{"formula": "CaP2S4", "sg": "I4/m", "xc": "PBEsol", "mean density of states in a window of roughly ±0.2 eV centred on E_F [states/eV per atom]": 0.344}
{"formula": "EuRh2", "sg": "Fd-3m", "case": "-2.4% biaxial strain in the (001) plane", "xc": "r2SCAN", "mean density of states in a window of roughly ±0.2 eV centred on E_F [states/eV per atom]": 2.182, "near-E_F spin polarization [%]": 77.53, "highest spin magnetic moment among all atomic sites [Bohr magnetons]": 6.422, "strain energy E_s [meV per atom]": 11.92, "avg. in-plane stress (+ = tension) [GPa]": -4.429}
{"formula": "Au2BiIn", "sg": "P4/mmm", "case": "-1.5% strain applied along the [100] axis", "xc": "vdW-DF-C09", "mean density of states in a window of roughly ±0.2 eV centred on E_F [states/eV per atom]": 0.437, "Fermi velocity averaged over the Fermi surface [10⁵ m/s]": 9.851}
{"formula": "ordered Cu4Sn0.5Ge0.5", "sg": "P422", "case": "+1% strain applied along the [110] axis", "xc": "PBEsol", "mean density of states in a window of roughly ±0.2 eV centred on E_F [states/eV per atom]": 0.269, "strain energy E_s [meV per atom]": 0.409, "applied uniaxial stress (σ > 0 for tension) [GPa]": 1.109}
{"formula": "Ca3OZn", "sg": "Pm-3m", "case": "(110) plane strained biaxially by +2%", "xc": "LDA", "mean density of states in a window of roughly ±0.2 eV centred on E_F [states/eV per atom]": 0.731, "strain energy E_s [meV per atom]": 5.530, "avg. in-plane stress (+ = tension) [GPa]": 2.209}
{"formula": "Mo5Ti2", "sg": "I4/mmm", "xc": "r2SCAN", "mean density of states in a window of roughly ±0.2 eV centred on E_F [states/eV per atom]": 0.779, "G_VRH [GPa]": 84.81, "Hill-averaged Young's modulus [GPa]": 224.5, "second-order elastic constant C11 [GPa]": 383.1, "second-order elastic constant C12 [GPa]": 137.6, "second-order elastic constant C13 [GPa]": 135.0}
{"formula": "B4Ta3", "sg": "Immm", "case": "+2.4% equibiaxial strain in (001), other strain components zero", "xc": "r2SCAN", "mean density of states in a window of roughly ±0.2 eV centred on E_F [states/eV per atom]": 0.269, "strain energy E_s [meV per atom]": 25.86, "avg. in-plane stress (+ = tension) [GPa]": 15.89}
{"formula": "Al2CuMo", "sg": "P4/mmm", "case": "(100) plane strained biaxially by +2.4%", "xc": "OFR2", "mean density of states in a window of roughly ±0.2 eV centred on E_F [states/eV per atom]": 0.630, "Fermi velocity averaged over the Fermi surface [10⁵ m/s]": 3.485, "strain energy E_s [meV per atom]": 7.458, "avg. in-plane stress (+ = tension) [GPa]": 3.603}